- orthorhombic-I HfO2, ε_biax = +1.6% in the (001) plane, all other strains zero: DFT-PBEsol energy relative to the unstrained cell 9.276 meV/atom, mean in-plane stress, positive in tension 8.381 GPa
- akimotoite (MgSiO3) in R-3, no. 148, +1.5% biaxial strain parallel to (0001): rigid-ion Morse (force field) energy relative to the unstrained cell 5.872 meV/atom, mean in-plane stress, positive in tension 6.516 GPa
- Ba3SrNb2O9 in P6_3/mmc, no. 194, uniaxial strain ε = -0.75% along [1-100]: PET-OMat-S (machine-learned potential) energy relative to the unstrained cell 0.344 meV/atom, uniaxial stress, positive in tension -0.871 GPa
- ordered GaTe0.5Se0.5 in P-6m2, no. 187, uniaxial strain ∥ [1-100]: +1.6%, transverse dimensions constant: PBE+D3(BJ) energy relative to the unstrained cell 1.526 meV/atom, uniaxial stress, positive in tension 1.211 GPa
- ordered Ge0.25Si0.75 in P2/m, no. 10, uniaxial strain ε = -0.5% along [100]: DFT-PBE energy relative to the unstrained cell 0.313 meV/atom, uniaxial stress, positive in tension -0.925 GPa
- zinc blende ZnS, -1% biaxial strain parallel to (111): DFT (LDA) energy relative to the unstrained cell 1.937 meV/atom, mean in-plane stress, positive in tension -1.712 GPa
- Ti2C in Fd-3m, no. 227, ε_biax = -3% in the (001) plane, all other strains zero: SevenNet-0 (machine-learned potential) energy relative to the unstrained cell 22.07 meV/atom, mean in-plane stress, positive in tension -9.245 GPa
- Ta2MoCo9 in R3m, no. 160, -1.6% biaxial strain parallel to (0001): DFT-PBEsol (remark: doubtful) energy relative to the unstrained cell 11.24 meV/atom
- In2AlSb3 in I-4m2, no. 119, +1% biaxial strain parallel to (001): DFT-PBEsol energy relative to the unstrained cell 1.288 meV/atom, mean in-plane stress, positive in tension 0.626 GPa
- CaMg14Nb in P-6m2, -1.6% biaxial strain in the (0001) plane: PET-OMat-S (machine-learned potential) energy relative to the unstrained cell 3.449 meV/atom, mean in-plane stress, positive in tension -1.533 GPa
- BaSrTi2O6 in Pmm2, +0.5% biaxial strain in the (100) plane: PET-OMat-S+D3(BJ) (machine-learned potential) energy relative to the unstrained cell 0.429 meV/atom, mean in-plane stress, positive in tension 1.179 GPa
- PdAuSn8 in C222, +2% biaxial strain in the (001) plane, other dimensions held: DFT-PBE (remark: doubtful) energy relative to the unstrained cell 6.565 meV/atom
- SrLaGaO4 in I4mm, no. 107, -0.5% biaxial strain parallel to (100): DFT-PBEsol energy relative to the unstrained cell 0.679 meV/atom, mean in-plane stress, positive in tension -1.466 GPa
- 21R-SiC, uniaxial strain ∥ [0001]: +1.5%, transverse dimensions constant: non-SCC DFTB (tight binding) energy relative to the unstrained cell 3.326 meV/atom, uniaxial stress, positive in tension 6.343 GPa
- ordered CrHf0.5Ti0.5N2 in P2/m, no. 10, [100]–[010] shear strain: +2.4%: PET-OMat-S (machine-learned potential) energy relative to the unstrained cell 2.319 meV/atom, shear stress 3.169 GPa
- Ga5AlP6 in P3m1, no. 156, ε_biax = +1% in the (0001) plane, all other strains zero: DFT-PBE energy relative to the unstrained cell 2.539 meV/atom, mean in-plane stress, positive in tension 1.898 GPa
- TiNb in Cmmm, +3% biaxial strain in the (010) plane: PET-MAD-S 1.6 (machine-learned potential) (remark: doubtful: it relaxed to a cell whose proportions differ from the given one's by over 8%) energy relative to the unstrained cell 7.956 meV/atom, mean in-plane stress, positive in tension 2.526 GPa
- MnFeCo3Ni3 in P4mm, no. 99, +0.75% biaxial strain parallel to (001): SevenNet-l3i5 (machine-learned potential) energy relative to the unstrained cell 0.609 meV/atom, mean in-plane stress, positive in tension 1.159 GPa
- ordered In0.5Ga0.5P0.5Sb0.5 in P3m1, no. 156, -2% biaxial strain parallel to (0001): PET-MAD-S 1.6 (machine-learned potential) energy relative to the unstrained cell 6.358 meV/atom, mean in-plane stress, positive in tension -1.932 GPa
- C15 NbCr2, ε_biax = +2.4% in the (001) plane, all other strains zero: PET-OMAD-S (machine-learned potential) energy relative to the unstrained cell 17.59 meV/atom, mean in-plane stress, positive in tension 8.870 GPa
- WSiC2 in P3m1, no. 156, +0.5% biaxial strain parallel to (0001): PET-OMat-S (machine-learned potential) energy relative to the unstrained cell 0.694 meV/atom, mean in-plane stress, positive in tension 1.899 GPa
- β-Si3N4, -0.8% biaxial strain parallel to (0001): PBE+D3 energy relative to the unstrained cell 2.311 meV/atom, mean in-plane stress, positive in tension -4.426 GPa
- CSi2 in C2/m, no. 12, -2.4% biaxial strain parallel to (100): DFT-r2SCAN (remark: doubtful: it includes the strain energy of another functional's geometry) energy relative to the unstrained cell 10.58 meV/atom
- NbVO4 in I41md, -3% uniaxial strain along [001]: PET-OMat-S (machine-learned potential) energy relative to the unstrained cell 9.130 meV/atom, uniaxial stress, positive in tension -8.373 GPa